Calculated properties

rev-vdW-DF2 predicts that Mo(CO)₆* + O* → Mo(CO)₅* + CO₂* on Mo(321) (remark: this method puts whole depositions too far uphill) has a reaction energy at infinite separation of the adsorbed species of 0.10 eV.